Simulation summary

Calculations on CaRu2SiP in I4mm (using the SrRu2SiP cell parameters) with HISS+SOC yield a computed energy band gap of 0.0 eV.
Calculations on Sr2NBr in R3m with DFT-PBEsol (remark: doubtful: two programs disagree under PBEsol) yield a double refraction (ne − no) of -0.047.
With PET-OMat-S (machine-learned potential), we obtain for chalcopyrite CuBSe2 (biaxially strained by -4.5% in the (100) plane) an E_strain of 31.15 meV atom⁻¹ and a ⟨σ∥⟩ (tension positive) of -6.597 GPa.
Calculations on Zr6InSi in Pm-3 with SevenNet-l3i5 (machine-learned potential) yield a B0 of 107 GPa.
Calculations on ilmenite-type CaPbO3 with DFT (LDA) yield a volume per atom of 14 Å³ per atom.
With HSE06+BSE, we obtain for FrLi3S2 in P-3m1 an electron–hole binding energy of the lowest direct excitonic state of 0.926 eV and a n at 589 nm including e–h interaction of 2.107.
Calculations on Nb10SnPb in C2/m with DFT-PBEsol yield a lowest ω_opt(Γ) (< 0 if imaginary) of 65.29 cm^-1.
With PET-OMat-S (machine-learned potential), we obtain for Ti4Pt in R-3m a lowest ω_opt(Γ) (< 0 if imaginary) of 132.7 cm^-1.
With DFT-PBEsol, we obtain for MgZn3Se4 in R3m a lowest ω_opt(Γ) (< 0 if imaginary) of 37.66 cm^-1.
Calculations on RbBeSb in P-6m2 with DFT-HSE06 yield an electron band mass of 0.45 m_e.
Calculations on CrSi2 in P4/mmm with SCAN (remark: not the ground state) yield a computed energy band gap of 0.0 eV. When CrSi2 (C40, P6222) is measured, the band gap is 0.35 eV (single crystal).
Calculations on Mg6SeSTe4 in C2/m with r2SCAN+rVV10 yield a formation enthalpy of -1.1 eV atom⁻¹.
With DFT-r2SCAN, we obtain for LaPt2Zn2 in P4/mmm an electrical resistivity at 300 K of 20 micro-ohm cm.
With MS2, we obtain for FrCsPtH2 in Cmcm a volume per atom of 26 Å³ per atom.
With MS2, we obtain for LiZrPtIn in F-43m a computed min. direct gap of 1.643 eV.
Calculations on NiCuAl2 in P3m1 with SevenNet-l3i5 (machine-learned potential) yield a B0 of 121 GPa.